Calculated properties

1. Ru(0001) surface with a 1/4 ML p(2×2) oxygen adlayer in hcp hollow sites, surface Ru atom (bonded to O and 9 Ru, and to S of the adsorbate; 1.1 Å below the adsorbate-free surface's top heavy atom; one of 3 alike) beside adsorbed atomic S, adsorption density 0.99 nm⁻²: r²SCAN+rVV10 bonded Ru–O distance 2.03 angstrom, Ru-Ru bond length (min) 2.60 angstrom, longest Ru-Ru bond distance 2.83 angstrom, bond length between surface Ru and adsorbate S 2.31 angstrom